| Compound | Symmetry | System | Method | Result |
|---|---|---|---|---|
| La2MgO4 | I4/mmm | sheared by +1.5% between the [110] and [001] axes | PBEsol | average nearest-neighbor distance 2.118 Å; shortest center-to-vertex distance in the La coordination polyhedron 2.304 Å; distance from lanthanum to the furthest atom in its first coordination sphere 2.805 Å |
| HfS5SeSn2 | - | 2D sheet, biaxial in-plane strain ε = +1.2% | PBEsol | average nearest-neighbor distance 2.564 Å; vertical height h between the lowest and highest atoms 3.050 Å; shortest center-to-vertex distance in the Sn coordination polyhedron 2.560 Å; distance from tin to the furthest atom in its first coordination sphere 2.671 Å |
| MoSSe | P-6m2 | +3% (0001) biaxial strain, out-of-plane dimension fixed | PBE+D3(BJ) | average nearest-neighbor distance 2.487 Å; shortest center-to-vertex distance in the Se coordination polyhedron 2.535 Å; distance from selenium to the furthest atom in its first coordination sphere 2.535 Å |
| O6Sc2SiZn | P21/c | sheared by +2.25% between the [100] and [010] axes | PBEsol | average nearest-neighbor distance 1.869 Å; shortest center-to-vertex distance in the O coordination polyhedron 1.763 Å; distance from oxygen to the furthest atom in its first coordination sphere 1.822 Å |